Computed values

With r2SCAN, we obtain for the recoil ejection of F from the surface of F-modified Mo(100) (20.2 F nm⁻² added to the bare surface) (0.79 nm² slab at 0 K, outermost F launched along the outward normal, 1 bond to substrate Mo) a length of its F-Mo bond to the surface (before the kick) of 1.86 Å, a Bader charge of the kicked F (before the kick) of -0.51 e and a mean Bader charge of the Mo bonded to it (before the kick) of 2.46 e.